- TaS2, sheet: rev-vdW-DF2 work function φ 5.25 eV